Neutral interstitial Cu in orthorhombic YSO [Cmce, no. 64] (vs. pure elements, 36 atoms/cell) was studied in PET-OMat-S+D3(BJ) (machine-learned potential), where its E_f equals 3.1 eV.
Sb substituting for Sn in tetragonal In2SnS [I-42d, no. 122] (1 out of 8) was studied in BLYP (remark: doubtful: it includes the strain energy of another functional's geometry), where its energy of substitution equals -0.2 eV.
Within PBEsol, Cr substituting for Mn in MnCo2Sn [Fm-3m] (1 in 8) is found to have an electronic density of states near the Fermi level (within about 0.4 eV) of 0.487 states/eV per atom, a near-E_F spin polarization of 55.06 %, a total spin moment m_s of the cell of 39.09 Bohr magnetons and a highest spin moment of any atom of 3.157 Bohr magnetons.
Neutral interstitial H in rhombohedral AgAl7 [R-3m, no. 166] (32-site supercell) was studied in PBEsol, where its electronic density of states near the Fermi level (within about 0.4 eV) equals 0.345 states/eV per atom.